{"formula": "Pu2SrCs2O7", "sg": "Aem2, #39", "xc": "r2SCAN+U", "Pu–O nearest-neighbor distance [Å]": 1.97, "Sr–O nearest-neighbor distance [Å]": 2.64, "Cs–O nearest-neighbor distance [Å]": 2.97}
{"formula": "Zn4K3RbCl12", "sg": "R32, #155", "xc": "r2SCAN+rVV10", "Zn–Cl nearest-neighbor distance [Å]": 2.17, "K–Cl nearest-neighbor distance [Å]": 3.04, "Rb–Cl nearest-neighbor distance [Å]": 3.39}